Q: What does GAM give for a (11-20) film of RuCo2PtAl4 (about 8 Å thick ({110} on the underlying cubic axes), with Si for the outermost Al)?
A: The electronic DOS in a window of about ±0.2 eV centered on the Fermi energy is 0.560 states/eV per atom, the spin polarisation near the Fermi level is -9.73 % and the maximum atom-resolved spin moment is 0.893 Bohr magnetons.